* monoclinic ZrO2 (space group No. 14), oxygen self-interstitial, q = -2, point group C1: HSE06 at r2SCAN's lattice average O–Zr bond length (2 bonds of the defect O, 72-site supercell, single k-point) 2.113 angstrom